First-principles data

Sc₂NiS (#63), (010) face, no spin by r²SCAN => surface energy 0.56 J/m2
TiPdPb (#42), (120) face by r²SCAN (remark: may be polar) => surface energy 1.36 J/m2
Hg₂WO₄ (mercury(I) tungstate) (#15), (31-1) face by r²SCAN => surface energy 0.30 J/m2
CoFeO₂(OH)₂ (#12), (100) face by r2SCAN+rVV10 => surface energy 0.62 J/m2
ordered Ga₀.₅Al₀.₅SiAs (#156), (11-21) face by r2SCAN+rVV10 (remark: may be polar) => surface energy 1.17 J/m2
Mo₂F (#164), (10-13) face by r²SCAN (remark: perhaps lowered by a distortion) => surface energy 0.81 J/m2
CsSnBi (P63mc), (0001) surface by r²SCAN => surface energy 0.29 J/m2
Rh₂Ge (#225), (111) face by r²SCAN => surface energy 1.66 J/m2